{"compound": "FeCu2Al4", "space_group": "R-3m, #166", "system": "R-3m order with 50% unlike pairs", "method": "r2SCAN", "calculated band gap [eV]": 0.00}
{"compound": "Pb2SnS2Te", "space_group": "I4/mmm, #139", "method": "rMS-RPBEl", "calculated band gap [eV]": 0.00}
{"compound": "simple cubic Bi", "method": "HSE06", "calculated band gap [eV]": 0.00, "experimental value": "Bi (phase not stated): band gap 0.8 eV (monolayer, planar honeycomb bonded to SiC(0001), topologically nontrivial gap)"}
{"compound": "Sc5Pt4Li", "space_group": "P4/mmm, #123", "system": "-2.4% biaxial strain in the (001) plane, other dimensions held", "method": "vdW-DF2", "calculated band gap [eV]": 0.00}